gas-phase dissociative electron attachment e⁻ + Te(SiMe3)F → TeF⁻ + SiMe3 / ωB97M-V//ωB97X-D3(BJ) (remark: not checked against measurements) / thermodynamic threshold energy at 0 K: 0.76 eV
gas-phase electron-impact dissociative ionization Ga(NH$_{2}$) + e⁻ → Ga⁺ + NH$_{2}$ + 2e⁻ / PBE0-D3(BJ)//ωB97X-D3(BJ) (remark: not checked against measurements) / thermodynamic threshold energy at 0 K: 9.61 eV
gas-phase dissociative ionization e⁻ + SnMe2Cl2 → SnMeCl2⁺ + CH3 + 2 e⁻ / r2SCAN-D4//ωB97X-D3(BJ) (remark: not checked against measurements) / thermodynamic threshold energy at 0 K: 10.48 eV
e + WOCl$_{4}$(C$_{2}$H$_{4}$) → C$_{2}$H$_{4}$ + WOCl$_{4}$+ + 2e (dissociative ionization, gas phase) / r2SCAN-D4//ωB97X-D3(BJ) (remark: not checked against measurements) / thermodynamic threshold energy at 0 K: 10.44 eV
gas-phase negative ion formation via e⁻ + MnI$_{3}$ → MnI$_{2}$ + I⁻ / ωB97M-V//ωB97X-D3(BJ) (remark: not checked against measurements; spin-contaminated) / thermodynamic threshold energy at 0 K: -2.20 eV
dissociative attachment of a free electron to an isolated PtCl molecule to form Pt⁻ and Cl / B2GP-PLYP-D3(BJ)//ωB97X-D3(BJ) (remark: not checked against measurements) / thermodynamic threshold energy at 0 K: 1.28 eV
gas-phase negative ion formation via e⁻ + ZrF(OH) → Zr(OH) + F⁻ / CCSD(T)//ωB97X-D3(BJ) (remark: not checked against measurements; a ground state's spin is unsure) / thermodynamic threshold energy at 0 K: 3.19 eV
the gas-phase dissociative electron attachment e⁻ + Ti(OiPr) → Ti + OiPr⁻ / PBE0-D3(BJ)//ωB97X-D3(BJ) (remark: not checked against measurements; a ground state's spin is unsure) / thermodynamic threshold energy at 0 K: 2.58 eV
electron-impact ion-pair formation from gas-phase AlFCl giving AlF⁺ and Cl⁻ / CCSD(T)//ωB97X-D3(BJ) (remark: not checked against measurements) / thermodynamic threshold energy at 0 K: 8.99 eV
dissociative electron attachment to gas-phase AlH$_{2}$(CF$_{3}$) producing AlH$_{2}$⁻ and CF$_{3}$ / B2GP-PLYP-D3(BJ)//ωB97X-D3(BJ) (remark: not checked against measurements) / thermodynamic threshold energy at 0 K: 2.41 eV
the gas-phase dissociative electron attachment e⁻ + H3PO3 → PO(OH)2 + H⁻, parent molecule: phosphonic acid / r2SCAN-D4//ωB97X-D3(BJ) (remark: not checked against measurements) / thermodynamic threshold energy at 0 K: 3.02 eV
the gas-phase ion-pair formation e⁻ + AsCl2(NEtMe) → AsCl2⁻ + NEtMe⁺ (rearranged) + e⁻ / B2GP-PLYP-D3(BJ)//ωB97X-D3(BJ) (remark: not checked against measurements; a ground state's spin is unsure) / thermodynamic threshold energy at 0 K: 6.06 eV
gas-phase EI fragmentation pathway ZrHCl$_{2}$ + e⁻ → ZrCl$_{2}$ + H⁺ + 2e⁻ / PBE0-D3(BJ)//ωB97X-D3(BJ) (remark: not checked against measurements) / thermodynamic threshold energy at 0 K: 16.59 eV
dissociative attachment process e + NbOF$_{3}$ → O + NbF$_{3}$⁻ in the gas phase / r2SCAN-D4//ωB97X-D3(BJ) (remark: not checked against measurements; a ground state's spin is unsure) / thermodynamic threshold energy at 0 K: 7.01 eV
gas-phase dissociative ionization e⁻ + OPh → Ph + O⁺ + 2 e⁻, parent molecule: phenoxyl radical / PBE0-D3(BJ)//ωB97X-D3(BJ) (remark: not checked against measurements) / thermodynamic threshold energy at 0 K: 19.27 eV
gas-phase dissociative electron attachment e⁻ + GeMe → Ge + CH3⁻ / ωB97M-V//ωB97X-D3(BJ) (remark: not checked against measurements; an atom's spin-orbit lowering may be too small) / thermodynamic threshold energy at 0 K: 2.56 eV
gas-phase DI process [CuF]2 + e⁻ → CuF + CuF⁺ + 2 e⁻ / r2SCAN-D4//ωB97X-D3(BJ) (remark: not checked against measurements) / thermodynamic threshold energy at 0 K: 12.49 eV
dissociative attachment process e + NF$_{2}$Cl → Cl + NF$_{2}$⁻ in the gas phase / B2GP-PLYP-D3(BJ)//ωB97X-D3(BJ) (remark: not checked against measurements) / thermodynamic threshold energy at 0 K: 0.29 eV
the gas-phase dissociative electron attachment e⁻ + SeH(SMe) → Se(SMe) + H⁻ / ωB97M-V//ωB97X-D3(BJ) (remark: not checked against measurements) / thermodynamic threshold energy at 0 K: 2.00 eV
ionizing electron–MnBr(CO)$_{3}$ collision producing MnBr(CO)$_{2}$ + CO⁺ + 2e in the gas phase / PBE0-D3(BJ)//ωB97X-D3(BJ) (remark: not checked against measurements) / thermodynamic threshold energy at 0 K: 14.73 eV
Br-atom loss on electron ionization of gaseous YBr$_{2}$ (products: YBr⁺ + Br + 2 e⁻) / B2GP-PLYP-D3(BJ)//ωB97X-D3(BJ) (remark: not checked against measurements) / thermodynamic threshold energy at 0 K: 10.84 eV
e + InH$_{2}$(OH) → OH + InH$_{2}$+ + 2e (dissociative ionization, gas phase) / r2SCAN-D4//ωB97X-D3(BJ) (remark: not checked against measurements) / thermodynamic threshold energy at 0 K: 10.61 eV
I-atom loss on electron ionization of gaseous CCl$_{2}$BrI (products: CCl$_{2}$Br⁺ + I + 2 e⁻) / CCSD(T)//ωB97X-D3(BJ) / thermodynamic threshold energy at 0 K: 9.62 eV
the gas-phase dissociative ionization e⁻ + W(CO)(PH3) → W(CO) + PH3⁺ + 2 e⁻ / CCSD(T)//ωB97X-D3(BJ) (remark: not checked against measurements; a ground state's spin is unsure) / thermodynamic threshold energy at 0 K: 11.26 eV